[PBEsol on HSE06 geometries] monoclinic HfO2 (space group P21/c), F on O's site next to Zr on Hf's site, charge 0, spin 1/2, on the O site with 3 Hf at a mean 2.08 Å, about C1 symmetry, nucleus: Hf with 7 O at 2.05 to 2.25 Å, 3.36 Å from the atom with the most spin (remark: hardly checked against measurements for such a metal; the isotropic part lacks core polarization): A_iso(¹⁷⁷Hf) = 18.9 MHz, ¹⁷⁷Hf anisotropic hyperfine parameter b (A∥ = a + 2b) = -0.69 MHz